DFT results

compound; symmetry; case; functional; result; observed
BeCu₂SiSe₄; I4̄; -; r2SCAN; "ρ_calc 5.07 g cm⁻³; ΔE vs. competing phases 3 meV atom⁻¹; atomisation energy per atom 3.81 eV/atom"; -
GaLu₃Se₂; I4/mmm; -; r2SCAN; "ρ_calc 8.98 g cm⁻³; ΔE vs. competing phases 45 meV atom⁻¹; atomisation energy per atom 4.92 eV/atom; density of states at the Fermi energy 0.34 per eV per atom"; -
AgNbWO6; F-43m; -; r2SCAN+U; "ρ_calc 6.80 g cm⁻³; ΔE vs. competing phases 47 meV atom⁻¹"; -
IrScS₃; Pnma; -; r2SCAN; "ρ_calc 6.38 g cm⁻³; ΔE vs. competing phases 139 meV atom⁻¹; atomisation energy per atom 5.22 eV/atom"; -
ScHfPS2; P3m1; -; r2SCAN; "ρ_calc 4.78 g cm⁻³; ΔE vs. competing phases 89 meV atom⁻¹; atomisation energy per atom 5.66 eV/atom"; -
AgPtAuO4; P2/m; -; r2SCAN; "ρ_calc 8.31 g cm⁻³; ΔE vs. competing phases 41 meV atom⁻¹; atomisation energy per atom 3.69 eV/atom"; -
SrGeSF; R3̄m; -; r2SCAN+rVV10; "ρ_calc 3.96 g cm⁻³; ΔE vs. competing phases 81 meV atom⁻¹; atomisation energy per atom 4.74 eV/atom"; -
Be₂ZrC₂; P3̄m1; -; r2SCAN; "ρ_calc 4.70 g cm⁻³; ΔE vs. competing phases 70 meV atom⁻¹; atomisation energy per atom 6.21 eV/atom; density of states at the Fermi energy 0.06 per eV per atom"; -
Ga₂CaO₄; Fd3̄m; -; r2SCAN; "ρ_calc 4.93 g cm⁻³; ΔE vs. competing phases 93 meV atom⁻¹; atomisation energy per atom 5.10 eV/atom"; -
ThCuLa₂O₆; P4/mmm; -; r2SCAN; "ρ_calc 7.70 g cm⁻³; ΔE vs. competing phases 1 meV atom⁻¹; atomisation energy per atom 6.74 eV/atom"; -
V₄Hf₃O₁₆; P1̄; nonmagnetic calculation; r2SCAN+U; ρ_calc 6.48 g cm⁻³; -
Sb₂Te₃; Pnma; -; r2SCAN+rVV10; "ρ_calc 6.02 g cm⁻³; ΔE vs. competing phases 16 meV atom⁻¹; atomisation energy per atom 2.73 eV/atom"; Sb2Te3 (R-3m): density 6.49 g/cm³, cohesive energy 2.53 eV per atom (heats of formation)
Ge₂SiI₆; R3̄; -; r2SCAN+rVV10; "ρ_calc 4.92 g cm⁻³; ΔE vs. competing phases 110 meV atom⁻¹; atomisation energy per atom 2.62 eV/atom"; -
Mo₂S; P4/nmm; -; r2SCAN; "ρ_calc 7.40 g cm⁻³; ΔE vs. competing phases 247 meV atom⁻¹; atomisation energy per atom 4.98 eV/atom; density of states at the Fermi energy 0.59 per eV per atom"; -
Zr₇Al₂MgN₁₁; Cm; -; r2SCAN; "ρ_calc 5.60 g cm⁻³; ΔE vs. competing phases 67 meV atom⁻¹"; -
TlSe; Fm3̄m; -; r2SCAN; "ρ_calc 8.65 g cm⁻³; ΔE vs. competing phases 44 meV atom⁻¹; atomisation energy per atom 2.64 eV/atom; density of states at the Fermi energy 0.57 per eV per atom"; TlSe (tetragonal, I4/mcm): density 8.15 g/cm³